First-principles data

TASK gives interstitial H near the SiO2/4H-SiC interfaces on both polar faces (model 3) (a-SiO2 on 4H-SiC(000-1), C face, interface 2, 2.4 Å into the SiO2, neighbours 1 O at q = +1, 1 O at q = -1) (remark: one site in one model; shallow levels aren't counted; includes a wider rearrangement of the stack; its rebonding leaves an atom further out short of a bond; involves a charge that breaks a bond of the interface's own; the H stays a proton, with its electrons on the stack's own atoms) a stable charge state q at EF = EV (4H-SiC) of 0.00 e and a stable charge state for EF at the 4H-SiC conduction band minimum of -1 e.